Simulation summary

## junction between AgNbO3 and KSb0.75Nb0.25O3, coherently strained to (001)-oriented BiAl0.75Lu0.25O3
a dielectric-dependent hybrid+SOC results
remark: this method failed a lab check: barrier for electrons
electron barrier from AgNbO3 into KSb0.75Nb0.25O3: 0.205 eV

## junction between ZnTe0.0625S0.9375 and AlP, coherently strained to (110)-oriented ZnS
HSE06+SOC results
remark: this method failed a lab check: barrier for electrons
electron barrier from ZnTe0.0625S0.9375 into AlP: -0.540 eV

## Al0.75Ga0.25As0.6875P0.3125/Al0.1875Ga0.8125As0.1875P0.8125 on GaAs(001)
HSE06+SOC results
electron barrier from Al0.75Ga0.25As0.6875P0.3125 into Al0.1875Ga0.8125As0.1875P0.8125: -0.00595 eV
hole barrier from Al0.75Ga0.25As0.6875P0.3125 into Al0.1875Ga0.8125As0.1875P0.8125: -0.196 eV
theoretical band gap of Al0.75Ga0.25As0.6875P0.3125: 1.91 eV
theoretical band gap of Al0.1875Ga0.8125As0.1875P0.8125: 1.71 eV

## In0.875Al0.125As0.5625P0.4375/In0.4375Al0.375Ga0.1875As on In0.75Al0.25As(001)
HSE06+SOC results
electron barrier from In0.875Al0.125As0.5625P0.4375 into In0.4375Al0.375Ga0.1875As: 0.146 eV
hole barrier from In0.875Al0.125As0.5625P0.4375 into In0.4375Al0.375Ga0.1875As: -0.110 eV
theoretical band gap of In0.875Al0.125As0.5625P0.4375: 0.967 eV
theoretical band gap of In0.4375Al0.375Ga0.1875As: 1.00 eV

## junction between GaAs and GaSb0.0625As0.9375, coherently strained to (001)-oriented GaSb0.0625As0.9375
HSE06+SOC results
electron barrier from GaAs into GaSb0.0625As0.9375: -0.0570 eV
hole barrier from GaAs into GaSb0.0625As0.9375: -0.0707 eV
theoretical band gap of GaAs: 1.23 eV
theoretical band gap of GaSb0.0625As0.9375: 1.11 eV

## Al0.4375Ga0.5625As0.5625P0.4375/In0.25Al0.75As0.375P0.625 on GaAs(001)
HSE06+SOC results
electron barrier from Al0.4375Ga0.5625As0.5625P0.4375 into In0.25Al0.75As0.375P0.625: -0.149 eV
hole barrier from Al0.4375Ga0.5625As0.5625P0.4375 into In0.25Al0.75As0.375P0.625: 0.269 eV
theoretical band gap of Al0.4375Ga0.5625As0.5625P0.4375: 1.86 eV
theoretical band gap of In0.25Al0.75As0.375P0.625: 1.98 eV

## Zn0.1875Cd0.8125Se/Cd0.6875Mg0.3125S0.75Te0.25 on InP(001)
HSE06+SOC results
electron barrier from Zn0.1875Cd0.8125Se into Cd0.6875Mg0.3125S0.75Te0.25: 0.385 eV
hole barrier from Zn0.1875Cd0.8125Se into Cd0.6875Mg0.3125S0.75Te0.25: -0.00804 eV
theoretical band gap of Zn0.1875Cd0.8125Se: 1.46 eV
theoretical band gap of Cd0.6875Mg0.3125S0.75Te0.25: 1.83 eV

## junction between β-Ga2O3 and β-Ga1.75Al0.25O3, coherently strained to (001)-oriented β-Ga2O3
a dielectric-dependent hybrid+SOC results
electron barrier from β-Ga2O3 into β-Ga1.75Al0.25O3: 0.177 eV
theoretical band gap of β-Ga2O3: 5.04 eV
theoretical band gap of β-Ga1.75Al0.25O3: 5.23 eV